Simulation summary

1. amorphous Al2O3 with 7.2 OH per nm², pyridine adsorbed, 1.11 nm² cell: transition-state theory on rev-vdW-DF2//r2SCAN+rVV10 (remark: not checked against measurements; includes a surface proton's move; one patch of a glass that a learned potential made; the slab has a lower form) Arrhenius activation energy Ea,des for desorption of the intact molecule, T = 250 °C 1.20 eV, log10 of the rate coefficient for molecular desorption in s⁻¹ at 150 °C 2.8, log10 of the rate coefficient for molecular desorption in s⁻¹ at 250 °C 5.6, log10 of the rate coefficient for molecular desorption in s⁻¹ at 350 °C 7.4, log10 of the rate coefficient for molecular desorption in s⁻¹ at 450 °C 8.7
2. a-SiO2 with an OH site density of 4.1 sites/nm², MoCl5 adsorbed on a full inhibitor layer of pinacolborane (bound by HBpin + H* → BC6H12O2* + H2; 2.8 per nm²), less one molecule per cell,, 1.45 nm² cell: transition-state theory on r2SCAN+rVV10 (remark: not checked against measurements; one patch of a glass that a learned potential made; the slab has a lower form; with estimated vibrations) Arrhenius activation energy Ea,des for desorption of the intact molecule, T = 400 °C 0.60 eV, log10 of the attempt frequency for molecular desorption in s⁻¹ at 400 °C 16.5, log10 of the rate coefficient for molecular desorption in s⁻¹ at 250 °C 10.7, log10 of the rate coefficient for molecular desorption in s⁻¹ at 400 °C 12.1, log10 of the rate coefficient for molecular desorption in s⁻¹ at 550 °C 12.9
3. amorphous Si3N4 with surface densities of 4.3 NH2 and 4.3 NH per nm², HfI4 adsorbed, 1.16 nm² cell: transition-state theory on rev-vdW-DF2//r2SCAN+rVV10 (remark: not checked against measurements; includes a surface proton's move; one patch of a glass that a learned potential made; the slab has a lower form) Arrhenius activation energy Ea,des for desorption of the intact molecule, T = 250 °C 1.92 eV, log10 of the rate coefficient for molecular desorption in s⁻¹ at 150 °C -4.4, log10 of the rate coefficient for molecular desorption in s⁻¹ at 250 °C 0.0, log10 of the rate coefficient for molecular desorption in s⁻¹ at 350 °C 2.9, log10 of the rate coefficient for molecular desorption in s⁻¹ at 450 °C 5.0
4. a-HfO2 with an OH site density of 6.7 sites/nm², trimethylamine adsorbed, 1.19 nm² cell: transition-state theory on r2SCAN+rVV10 (remark: not checked against measurements; one patch of a glass that a learned potential made) Arrhenius activation energy Ea,des for desorption of the intact molecule, T = 250 °C 1.07 eV, log10 of the attempt frequency for molecular desorption in s⁻¹ at 250 °C 17.2, log10 of the rate coefficient for molecular desorption in s⁻¹ at 150 °C 4.4, log10 of the rate coefficient for molecular desorption in s⁻¹ at 250 °C 6.9, log10 of the rate coefficient for molecular desorption in s⁻¹ at 350 °C 8.5, log10 of the rate coefficient for molecular desorption in s⁻¹ at 450 °C 9.7